Crystal, System, Theory, Remark, C_Q(⁶⁷Zn) [MHz], Electric field gradient asymmetry parameter
amorphous InGaZnO4 with a low mass density of 5.53 g cm⁻³, "Zn atom (bonded to 4 O; to 5 O without the defect; 3.78 Å from the defect) at interstitial H (charge -1; as a hydroxyl; nearest metals Zn at 2.3 Å, In at 2.6 Å, Zn at 2.9 Å, In at 2.9 Å and Ga at 2.9 Å)", r2SCAN, "such values missed their lab check; a learned potential made the glass; metals trap two of the electrons, and in HSE06 such forms are almost never as stable as charge +1", 27.8, 0.53